Simulation summary

Compound	Symmetry	System	Theory	Work function Φ [eV]
KPd5Sb3(001) surface	No. 63	-	r2SCAN	3.13
BaTi2As2O(103) surface	No. 123	-	LDA	3.17
V12Ga3Ge(011) surface	No. 47	-	r2SCAN	4.21
ZrTiMo(103) surface	No. 74	-	r2SCAN	3.69
BiPdS(201) surface	No. 198	-	r2SCAN	4.62
Sc2Ti3Ge4(001) surface	No. 14	-	r2SCAN	3.68
SrYPd2	P21/m	(20-1) surface	r2SCAN+rVV10	2.87
Ni3Pt4Zn(001) surface	No. 139	-	r2SCAN	4.30
Sm2Ir2Ga(112) surface	No. 71	-	r2SCAN	3.36
Cs2Na2Bi(0001) surface	No. 166	-	r2SCAN+rVV10	2.29
Ta3Co(100) surface	No. 223	-	r2SCAN	4.10
Zr3TiC4(201) surface	No. 65	-	r2SCAN	4.10